Computed values

ωB97M-V/SMD//B3LYP-D4 predicts that the Si–O bond-breaking step in the wet etching of SiO$_{2}$ (modeled by the Si(OH)F$_{2}$-OSiH$_{3}$ cluster) by aqueous HF with H$_{3}$PO$_{4}$ (extra explicit H2O: 3, etchant: 1 mol/L, preassociated, mechanism: associative) (remark: this method missed its lab check) has an electronic energy ΔE of the product complex referenced to the free reactants of -31.0 kJ mol⁻¹. ωB97M-V/SMD//B3LYP-D4 gives the aqueous cleavage of the Si-O bond of SiF2-O in the ring SiF2O(SiH2O)4 (a cluster model of SiO2) by water (helped by H3PO4) (associative pathway, 3 additional explicit waters, etchant concentration 1 mol/L) (remark: this method missed its lab check) an electronic energy ΔE of the product complex referenced to the free reactants of -43.3 kJ mol⁻¹. ωB97M-V/SMD//B3LYP-D4 gives Nb–O bond cleavage in NbO(OH)2-ONbO(OH)2 (a cluster model of Nb2O5) by HCl in aqueous solution (pathway with the new ligand coordinating to the metal first, 3 additional explicit waters, preformed etchant complex at 1 mol/L) (remark: this method missed its lab check; includes the metal's uptake of water; the metal may hold too few waters; forms with a further bridge, which can be much lower, were left out) an electronic energy ΔE of the product complex referenced to the free reactants of -81.9 kJ mol⁻¹. ωB97M-V/SMD//B3LYP-D4 gives the breaking of the Si-O bond in a cluster model of SiO$_{2}$, Si(OSiH$_{3}$)$_{2}$(OH)-OSiH$_{3}$, by aqueous H$_{2}$O$_{2}$ along a pathway that preserves the latter's O-O bond (associative pathway, 3 additional explicit waters, etchant concentration 1 mol/L) (remark: this method missed its lab check) an electronic energy ΔE of the product complex referenced to the free reactants of -15.8 kJ mol⁻¹. ωB97M-V/SMD//B3LYP-D4 predicts that the aqueous cleavage of the Si-O bond of SiF3-OPO(OH)2 (a cluster model of phosphosilicate glass) by HF2⁻ (3 further explicit waters, etchant at 1 mol/L, associative path) (remark: this method missed its lab check) has an electronic energy ΔE of the product complex referenced to the free reactants of -183.3 kJ mol⁻¹. ωB97M-V/SMD//B3LYP-D4 predicts that the aqueous cleavage of the Si-O bond of Si(OSiH3)3-OSiH3 (a cluster model of SiO2) by HF with H3O⁺ (3 further explicit waters, etchant at 1 mol/L, its parts already together, associative path) (remark: this method missed its lab check) has an electronic energy ΔE of the product complex referenced to the free reactants of -49.7 kJ mol⁻¹. ωB97M-V/SMD//B3LYP-D4 gives the aqueous cleavage of the Si-Ge bond of SiH(OH)2-GeH3 (a cluster model of SiGe) by HF (3 further explicit waters, etchant at 1 mol/L, associative path) (remark: this method missed its lab check) an electronic energy ΔE of the product complex referenced to the free reactants of -150.2 kJ mol⁻¹. ωB97M-V/SMD//B3LYP-D4 gives HBr-mediated In–As bond scission in the InAs model cluster InCl$_{2}$(H$_{2}$O)-AsH$_{2}$ in water (extra explicit H2O: 3, etchant: 1 mol/L, preassociated, pathway: metal binds incoming ligand first) (remark: this method missed its lab check; includes the metal's uptake of water; the metal may hold too few waters) an electronic energy ΔE of the product complex referenced to the free reactants of -65.9 kJ mol⁻¹.